DFT results

InGaZnO4 in the amorphous phase, O atom (neighbours Ga at 1.96 Å (which has 3 O), Ga at 2.04 Å (5 O), In at 2.16 Å (5 O), Zn at 2.32 Å (5 O), Zn at 2.47 Å (4 O); 2.73 Å from the defect) at an O vacancy holding one H (charge 0; as H on metal; the missing O was bonded to 3 In and 1 Zn; nearest metals Zn at 1.8 Å, In at 2.2 Å, In at 2.4 Å, In at 2.6 Å and Zn at 3.0 Å) by HSE06 on r2SCAN geometries (remark: a learned potential made the glass; it may ionize in a larger cell; this form is never the stable one in HSE06) => s-projected atomic spin population (PAW sphere) 0.010 electrons, p-orbital spin population in the atom's PAW sphere 0.047 electrons
a-GaZnO (Ga:Zn = 5:1), H atom (no metal; nearest O at 2.75 and 2.83 Å; H at 0.746 Å) at an O vacancy with two H 2.3 and 2.4 Å away (charge +1; as H2; the missing O was bonded to 3 Ga; the metals nearest to the vacant site are Ga at 1.7 Å, Ga at 2.6 Å, Ga at 2.8 Å, Ga at 2.9 Å and Ga at 3.4 Å) by LAK on r2SCAN geometries (remark: a learned potential made the glass; this form is never the stable one in HSE06) => s-projected atomic spin population (PAW sphere) 0.001 electrons
amorphous In-Ga-Zn-O (In:Ga:Zn = 1:2:1), O atom (neighbours Ga at 1.89 Å (which has 4 O), Ga at 1.90 Å (4 O), Ga at 1.96 Å (3 O); 2.48 Å from the defect) at an O vacancy holding one H (charge 0; as H on metal; the missing O was bonded to 1 In, 1 Ga and 1 Zn; nearest metals Ga at 1.8 Å, Zn at 2.2 Å, In at 2.5 Å, Zn at 3.2 Å and Ga at 3.2 Å) by r2SCAN (remark: a learned potential made the glass; this form is never the stable one in HSE06) => s-projected atomic spin population (PAW sphere) 0.012 electrons, p-orbital spin population in the atom's PAW sphere 0.057 electrons
amorphous In-Ga-Zn oxide (In:Ga:Zn = 4:1:1), Ga atom (neighbours O at 1.83, 1.90 and 1.94 Å; nearest metal In at 2.66 Å; 3.15 Å from the defect) with the most spin in its sphere at an O vacancy holding one H (charge 0; as H on metal; the missing O was bonded to 3 In; nearest metals In at 1.9 Å, In at 2.3 Å, In at 2.8 Å, In at 3.1 Å and Ga at 3.1 Å) by LAK on r2SCAN geometries (remark: a learned potential made the glass; the structure isn't a minimum in HSE06; this form is never the stable one in HSE06) => s-projected atomic spin population (PAW sphere) 0.056 electrons, p-orbital spin population in the atom's PAW sphere 0.074 electrons, d component of the site-projected spin magnetisation (PAW sphere) 0.024 electrons
amorphous In-Ga-Zn oxide (In:Ga:Zn = 1:1:2), H atom (neighbours Zn at 1.80 Å (which has 3 O), In at 1.87 Å (5 O), In at 2.38 Å (4 O); nearest O at 2.63 and 2.75 Å) at an O vacancy holding one H (charge 0; as H on metal; the missing O was bonded to 3 In and 1 Zn; nearest metals Zn at 1.9 Å, In at 2.0 Å, In at 2.3 Å, In at 2.6 Å and Zn at 3.7 Å) by HSE06 on r2SCAN geometries (remark: a learned potential made the glass; it may ionize in a larger cell; this form is never the stable one in HSE06) => s-projected atomic spin population (PAW sphere) 0.015 electrons
amorphous In-Ga oxide (In:Ga = 1:1), O atom (neighbours Ga at 1.84 Å (which has 3 O), Ga at 1.87 Å (5 O), In at 2.18 Å (5 O); 3.15 Å from the defect) at an O vacancy holding one H (charge 0; as H on metal; the missing O was bonded to 1 In and 2 Ga; nearest metals Ga at 1.8 Å, In at 2.1 Å, Ga at 2.8 Å, In at 3.5 Å and Ga at 3.7 Å) by r2SCAN (remark: a learned potential made the glass; it may ionize in a larger cell; this form is never the stable one in HSE06) => s-projected atomic spin population (PAW sphere) 0.006 electrons, p-orbital spin population in the atom's PAW sphere 0.051 electrons
a-InZnO (In:Zn = 1:1), Zn atom (neighbours O at 1.93 and 1.95 Å; nearest metal Zn at 2.69 Å; 3.19 Å from the defect) with the most spin in its sphere at an O vacancy holding one H (charge 0; as H on metal; the missing O was bonded to 1 In and 2 Zn; nearest metals Zn at 1.8 Å, Zn at 1.9 Å, In at 2.7 Å, Zn at 3.2 Å and Zn at 3.7 Å) by r2SCAN (remark: a learned potential made the glass; this form is never the stable one in HSE06) => s-projected atomic spin population (PAW sphere) 0.139 electrons, p-orbital spin population in the atom's PAW sphere 0.075 electrons, d component of the site-projected spin magnetisation (PAW sphere) -0.011 electrons
amorphous In-Ga-Zn-O (In:Ga:Zn = 2:1:2), In atom (neighbours O at 2.10, 2.14 and 2.17 Å; nearest metal Ga at 2.96 Å; 1.73 Å from the defect) with the most spin in its sphere at an O vacancy holding one H (charge 0; as H on metal; the missing O was bonded to 2 In and 1 Ga; nearest metals Ga at 1.6 Å, In at 1.7 Å, Ga at 3.3 Å, In at 3.4 Å and Zn at 3.5 Å) by LAK on r2SCAN geometries (remark: a learned potential made the glass; it may ionize in a larger cell; this form is never the stable one in HSE06) => s-projected atomic spin population (PAW sphere) 0.204 electrons, p-orbital spin population in the atom's PAW sphere 0.098 electrons, d component of the site-projected spin magnetisation (PAW sphere) -0.007 electrons
amorphous In-Ga-Zn-O (In:Ga:Zn = 1:4:1), In atom (neighbours O at 2.04, 2.06, 2.17, 2.22 and 2.57 Å; nearest metal Ga at 3.23 Å; 4.25 Å from the defect) at an O vacancy holding one H (charge 0; as H on metal; the missing O was bonded to 1 In, 1 Ga and 1 Zn; nearest metals In at 1.9 Å, Ga at 1.9 Å, Zn at 2.3 Å, Ga at 3.5 Å and Ga at 3.7 Å) by HSE06 on r2SCAN geometries (remark: a learned potential made the glass; it may ionize in a larger cell; this form is never the stable one in HSE06) => s-projected atomic spin population (PAW sphere) 0.029 electrons, p-orbital spin population in the atom's PAW sphere 0.003 electrons, d component of the site-projected spin magnetisation (PAW sphere) 0.000 electrons
a-InGaO (In:Ga = 1:5), Ga atom (neighbours O at 1.81, 1.87, 1.88 and 1.89 Å; nearest metal Ga at 2.95 Å; 4.23 Å from the defect) at an O vacancy holding one H (charge 0; as H on metal; the missing O was bonded to 3 Ga; nearest metals Ga at 1.8 Å, Ga at 2.1 Å, Ga at 2.1 Å, In at 3.2 Å and Ga at 3.4 Å) by r2SCAN (remark: a learned potential made the glass; it may ionize in a larger cell; this form is never the stable one in HSE06) => s-projected atomic spin population (PAW sphere) 0.005 electrons, p-orbital spin population in the atom's PAW sphere 0.003 electrons, d component of the site-projected spin magnetisation (PAW sphere) 0.000 electrons
amorphous In-Zn oxide (In:Zn = 1:2), In atom (neighbours O at 2.07, 2.08, 2.10 and 2.13 Å; nearest metal Zn at 3.12 Å; 2.37 Å from the defect) at an O vacancy with one H 2.4 Å away (charge 0; as H on metal; the missing O was bonded to 2 In and 1 Zn; the metals nearest to the vacant site are In at 1.8 Å, Zn at 1.8 Å, In at 2.4 Å, In at 3.1 Å and Zn at 3.7 Å) by r2SCAN (remark: a learned potential made the glass; this form is never the stable one in HSE06) => s-projected atomic spin population (PAW sphere) 0.002 electrons, p-orbital spin population in the atom's PAW sphere 0.001 electrons, d component of the site-projected spin magnetisation (PAW sphere) 0.001 electrons
amorphous In-Ga-Zn oxide (In:Ga:Zn = 1:1:4), H atom (neighbours In at 1.78 Å (which has 4 O), In at 2.12 Å (4 O), Zn at 2.19 Å (4 O); nearest O at 2.26 and 2.66 Å) at an O vacancy with one H 2.5 Å away (charge 0; as H on metal; the missing O was bonded to 1 In, 1 Ga and 2 Zn; the metals nearest to the vacant site are Ga at 1.8 Å, Zn at 2.1 Å, In at 2.4 Å, Zn at 2.5 Å and Ga at 3.3 Å) by HSE06 on r2SCAN geometries (remark: a learned potential made the glass; this form is never the stable one in HSE06) => s-projected atomic spin population (PAW sphere) 0.009 electrons
a-InZnO (In:Zn = 2:1), In atom (neighbours O at 2.07, 2.13, 2.15, 2.18 and 2.22 Å; nearest metal In at 2.93 Å; 5.6 Å from the defect) at an O vacancy holding one H (charge 0; as H on metal; the missing O was bonded to 3 In; nearest metals In at 1.8 Å, In at 2.3 Å, In at 2.3 Å, Zn at 3.1 Å and In at 3.5 Å) by LAK on r2SCAN geometries (remark: a learned potential made the glass; it may ionize in a larger cell; this form is never the stable one in HSE06) => s-projected atomic spin population (PAW sphere) 0.001 electrons, p-orbital spin population in the atom's PAW sphere 0.001 electrons, d component of the site-projected spin magnetisation (PAW sphere) 0.000 electrons
a-GaZnO (Ga:Zn = 1:1), O atom (neighbours Ga at 1.85 Å (which has 4 O), Zn at 1.98 Å (4 O), Zn at 2.00 Å (3 O), Zn at 2.27 Å (5 O); 5.92 Å from the defect) at an O vacancy holding one H (charge 0; as H on metal; the missing O was bonded to 2 Ga and 1 Zn; nearest metals Ga at 1.9 Å, Ga at 2.0 Å, Zn at 3.4 Å, Ga at 3.7 Å and Ga at 3.7 Å) by HSE06 on r2SCAN geometries (remark: a learned potential made the glass; this form is never the stable one in HSE06) => s-projected atomic spin population (PAW sphere) 0.006 electrons, p-orbital spin population in the atom's PAW sphere 0.039 electrons
a-GaZnO (Ga:Zn = 2:1), Ga atom (neighbours O at 1.84, 1.84, 1.84 and 1.92 Å; nearest metal Ga at 3.03 Å; 4.82 Å from the defect) at an O vacancy (charge +1; the missing O was bonded to 2 Ga and 1 Zn; nearest metals Ga at 1.7 Å, Ga at 1.8 Å, Zn at 2.1 Å, Zn at 3.1 Å and Ga at 3.3 Å) by LAK on r2SCAN geometries (remark: a learned potential made the glass; this form is never the stable one in HSE06) => s-projected atomic spin population (PAW sphere) 0.004 electrons, p-orbital spin population in the atom's PAW sphere 0.002 electrons, d component of the site-projected spin magnetisation (PAW sphere) 0.001 electrons
amorphous In-Ga-Zn-O (In:Ga:Zn = 5:1:6), In atom (neighbours O at 2.05, 2.05 and 2.14 Å; nearest metal Zn at 3.34 Å; 1.96 Å from the defect) with the most spin in its sphere at an O vacancy with one H 2.7 Å away (charge 0; as H on metal; the missing O was bonded to 2 In and 2 Zn; the metals nearest to the vacant site are In at 2.0 Å, Zn at 2.0 Å, In at 2.2 Å, Zn at 2.7 Å and Ga at 3.6 Å) by HSE06 on r2SCAN geometries (remark: a learned potential made the glass; this form is never the stable one in HSE06) => s-projected atomic spin population (PAW sphere) 0.172 electrons, p-orbital spin population in the atom's PAW sphere 0.115 electrons, d component of the site-projected spin magnetisation (PAW sphere) 0.000 electrons
a-GaZnO (Ga:Zn = 1:5), O atom (neighbours Ga at 1.91 Å (which has 3 O), Zn at 1.92 Å (3 O), Zn at 2.04 Å (4 O), Zn at 2.33 Å (5 O); 3.12 Å from the defect) at an O vacancy holding one H (charge 0; as H on metal; the missing O was bonded to 1 Ga and 2 Zn; nearest metals Ga at 1.8 Å, Zn at 1.9 Å, Zn at 1.9 Å, Zn at 3.2 Å and Zn at 3.3 Å) by r2SCAN (remark: a learned potential made the glass; it may ionize in a larger cell; this form is never the stable one in HSE06) => s-projected atomic spin population (PAW sphere) 0.010 electrons, p-orbital spin population in the atom's PAW sphere 0.058 electrons
amorphous In-Ga-Zn-O (In:Ga:Zn = 2:3:1), O atom (neighbours Ga at 1.86 Å (which has 4 O), Ga at 1.87 Å (3 O), In at 2.35 Å (5 O); 3.45 Å from the defect) at an O vacancy holding one H (charge 0; as H on metal; the missing O was bonded to 3 In; nearest metals In at 2.0 Å, In at 2.1 Å, Ga at 2.4 Å, In at 2.6 Å and Ga at 3.1 Å) by LAK on r2SCAN geometries (remark: a learned potential made the glass; it may ionize in a larger cell; this form is never the stable one in HSE06) => s-projected atomic spin population (PAW sphere) 0.006 electrons, p-orbital spin population in the atom's PAW sphere 0.090 electrons
a-InZnO (In:Zn = 5:1), In atom (neighbours O at 2.15, 2.15, 2.18, 2.18 and 2.39 Å; H at 1.96 Å; nearest metal Zn at 2.87 Å; 1.96 Å from the defect) at an O vacancy holding one H (charge 0; as H on metal; the missing O was bonded to 4 In; nearest metals In at 1.8 Å, In at 2.4 Å, In at 2.7 Å, In at 2.7 Å and Zn at 3.4 Å) by LAK on r2SCAN geometries (remark: a learned potential made the glass; it may ionize in a larger cell; this form is never the stable one in HSE06) => s-projected atomic spin population (PAW sphere) 0.002 electrons, p-orbital spin population in the atom's PAW sphere 0.004 electrons, d component of the site-projected spin magnetisation (PAW sphere) 0.003 electrons
amorphous In-Ga-Zn-O (In:Ga:Zn = 1:3:2), Ga atom (neighbours O at 1.80, 1.85, 1.98 and 2.07 Å; nearest metal Ga at 2.73 Å; 4.94 Å from the defect) at an O vacancy (charge +1; the missing O was bonded to 3 Ga; nearest metals Ga at 2.1 Å, Ga at 2.5 Å, Ga at 2.6 Å, Zn at 2.7 Å and Ga at 3.5 Å) by HSE06 on r2SCAN geometries (remark: a learned potential made the glass; this form is never the stable one in HSE06) => s-projected atomic spin population (PAW sphere) 0.028 electrons, p-orbital spin population in the atom's PAW sphere 0.054 electrons, d component of the site-projected spin magnetisation (PAW sphere) 0.017 electrons
amorphous In-Ga-Zn-O (In:Ga:Zn = 2:1:1), Ga atom (neighbours O at 1.81, 1.84 and 1.92 Å; H at 1.57 Å; nearest metal Zn at 3.03 Å; 1.57 Å from the defect) at an O vacancy with one H 2.4 Å away (charge 0; as H on metal; the missing O was bonded to 1 In and 2 Ga; the metals nearest to the vacant site are In at 1.8 Å, In at 2.4 Å, Ga at 2.6 Å, Zn at 3.0 Å and Ga at 3.5 Å) by HSE06 on r2SCAN geometries (remark: a learned potential made the glass; this form is never the stable one in HSE06) => s-projected atomic spin population (PAW sphere) 0.002 electrons, p-orbital spin population in the atom's PAW sphere 0.005 electrons, d component of the site-projected spin magnetisation (PAW sphere) 0.002 electrons